Computed values

Q: What does HSE give for a neutral Se interstitial in K3AuSe2 [R-3c] (24-atom cell)?
A: The largest shift of a host atom is 0.766 Å.

Task: estimate the r²SCAN result for neutral interstitial tellurium in HgZn$_{3}$Te$_{4}$ [Pmm2] (32-atom cell).
Answer: largest shift of a host atom 1.535 Å

Task: estimate the r²SCAN result for a neutral oxygen interstitial in Pd$_{6}$Cu$_{2}$Ge [P-62m] (27-atom cell).
Answer: largest shift of a host atom 0.361 Å

Q: What does r²SCAN give for a neutral nitrogen interstitial in titanium niobium tungsten nitride TiNbW2N4 [Amm2] (24-atom cell)?
A: The largest shift of a host atom is 0.543 Å.

Task: estimate the r²SCAN result for a neutral fluorine interstitial in NaFeAlH$_{6}$ [P312] (72-atom cell).
Answer: largest shift of a host atom 0.371 Å

Task: estimate the r²SCAN result for a neutral Au interstitial in LaAu9Zn3 [P-1] (26-atom cell).
Answer: largest shift of a host atom 2.358 Å

Task: estimate the r²SCAN result for a neutral V vacancy (site 3 of 6) in V16SiC4 [C2/m] (42-atom cell).
Answer: largest shift of a host atom 0.149 Å

Task: estimate the GGA-PBEsol result for a neutral carbon vacancy defect (site 6 of 8) in ZrSiC$_{2}$ [P3m1] (48-atom cell).
Answer: largest shift of a host atom 0.216 Å

Task: estimate the GGA-PBEsol result for neutral interstitial gallium in Zr$_{4}$PtGa$_{3}$ [Pmm2] (32-atom cell).
Answer: largest shift of a host atom 0.470 Å

Q: What does r²SCAN+D3(BJ) give for a neutral copper interstitial in ZrBr$_{2}$I$_{2}$ [P-1] (30-atom cell)?
A: The largest shift of a host atom is 0.336 Å.

Task: estimate the r²SCAN result for neutral interstitial arsenic in InAl$_{5}$PAs$_{5}$ [P3m1] (48-atom cell).
Answer: largest shift of a host atom 1.532 Å

Q: What does r²SCAN give for a neutral lithium interstitial in Pb$_{3}$Zr$_{2}$TiO$_{9}$ [P3m1] (30-atom cell)?
A: The largest shift of a host atom is 0.753 Å.